First-principles data

r2SCAN+rVV10 run on anti-bixbyite magnesium nitride, sodium incorporated on the magnesium sublattice, site fraction 1/24 finished: substitutional energy = 3.37 eV
HSE06 run on barium lead strontium oxide (BaPb2SrO4) (Cmmm) finished: crystal density = 7.976 g cm⁻³, mean nearest-neighbour distance = 2.598 angstrom, a = 7.486 angstrom, unit cell dimension b = 10.49 angstrom, unit-cell parameter c = 3.731 angstrom, avg. distance from Ba to its 6 NNs = 2.694 angstrom
HSE06 run on cerium silicide (Ce2Si7) (Cmmm), (110)-oriented surface, 11.4 Å thick film finished: density of states N(E) averaged over approximately E_F ± 0.2 eV = 0.397 states/eV per atom
SG4 run on La-Cu-Ga-Al compound La2CuGa4Al3 (C222), tin incorporated on the gallium sublattice (site 2 of 3), site fraction 1/12 finished: density of states N(E) averaged over approximately E_F ± 0.4 eV = 0.349 states/eV per atom
r2SCAN run on SrTeF6 (C2/m), (100) surface, 13.4 Å film finished: ionization energy = 7.18 eV
v2-sregTM run on palladium zinc boride (Pd6Zn2B), (111) film, thickness ≈ 9 Å, indices referred to the ordered cell, Ni substituted for the outermost Pd finished: computed bandgap = 0.00 eV
PBEsol run on Hf2RhAl3 (R-3m), neutral Al vacancy, 24-atom cell finished: density of states N(E) averaged over approximately E_F ± 0.4 eV = 0.797 states/eV per atom
PET-MAD-S 1.6 (machine-learned potential) run on Ti4AlC2S (P-6m2) finished: K_0 = 148 GPa
r2SCAN+SOC run on Ca2HfO4 (Pbam), (100) surface, 11.4 Å film finished: electron affinity χ = 2.92 eV
PBEsol run on Na3Sr3Sb2Bi (P-62m) finished: hole conductivity effective mass (directional harmonic mean) = 0.213 m_e, G_VRH = 22.36 GPa, Young's modulus E in the Hill approximation = 53.84 GPa, elastic stiffness constant C11 = 54.58 GPa, elastic stiffness constant C12 = 13.69 GPa
vdW-DF3-opt1 run on rubidium potassium gold arsenide (RbKAuAs) (Ama2), (110)-oriented surface, 9.7 Å thick film (remark: doubtful: it includes the strain energy of another functional's geometry) finished: specific surface energy = 0.54 J/m2
HSE06 run on Pd2NiSe4 (Imma), neutral Ni vacancy, 28-atom cell, from the pure elements (remark: doubtful: it includes the strain energy of another functional's geometry) finished: E_f = 2.55 eV
r2SCAN run on Sr2HgP2 (Cmc21), Na substituting for Sr (5-fold site), 25% Na (remark: doubtful: the result may have an error that comes from the set-up or the analysis) finished: average distance from the dopant site to its 5 nearest neighbors = 3.125 angstrom
r2SCAN run on platinum palladium fluoride (Pt2PdF9) (P321) (remark: doubtful: a missing or small moment may come from starting with too little spin, or none) finished: density of states N(E) averaged over approximately E_F ± 0.4 eV = 0.438 states/eV per atom
rVV10 run on HfTiS2Se2 (C2/m) finished: density of states N(E) averaged over approximately E_F ± 0.4 eV = 0.222 states/eV per atom
vdW-DF run on (010)-oriented YCuSTe surface (P21/c), 11.0 Å thick film finished: electron affinity χ = 4.52 eV
r2SCAN run on Ti-Nb-Co-Al compound TiNbCo4Al2 (P-4m2) finished: density of states N(E) averaged over approximately E_F ± 0.4 eV = 0.774 states/eV per atom
PBEsol run on Pt-Co-Ni-Al compound Pt2Co3Ni2Al7 (P2/m) finished: computed bandgap = 0.00 eV
PBEsol run on Cs2Al2P2O9 (P-1), neutral Al vacancy, 45-atom cell finished: computed maximum bandgap in the neighbourhood of the Fermi energy = 4.531 eV, computed HOMO-LUMO gap = 0.000 eV
HSE06 run on Au-Ag-Sn compound Au2Ag7Sn3 (Amm2), gallium incorporated on the tin sublattice (next to 6 Ag and 6 Sn), site fraction 1/9 finished: density of states N(E) averaged over approximately E_F ± 0.4 eV = 0.262 states/eV per atom
HSEsol run on barium silver antimonide (BaAg4Sb2) (P42/mnm), (001)-oriented surface, 11.2 Å thick film (remark: doubtful: it includes the strain energy of another functional's geometry) finished: specific surface energy = 0.66 J/m2
PET-OMat-S (machine-learned potential) run on Hf2Zr4CoIn2 (Amm2) finished: G_VRH = 45.71 GPa, Young's modulus E in the Hill approximation = 118.5 GPa, highest Γ-point phonon frequency of the simulation cell = 208.7 cm-1, ΔH_mix relative to Zr6CoIn2 (P-62m) and Hf6CoIn2 (P-62m) = 11.82 meV per atom, VRH Poisson's ratio = 0.296, isotropic aggregate V_P = 4.246 km s⁻¹
HSE06 run on (11-20)-oriented Sc2AsSe surface (R-3m), 9.5 Å thick film finished: workfunction = 3.22 eV
r2SCAN run on BaSi7P10 (P1), selenium incorporated on the phosphorus sublattice (site 4 of 10), with 5% selenium finished: a = 6.201 angstrom, unit cell dimension b = 8.130 angstrom, unit-cell parameter c = 8.215 angstrom, average distance from the dopant site to its 3 nearest neighbors = 2.393 angstrom, volumetric strain based on volume per atom = -0.036 %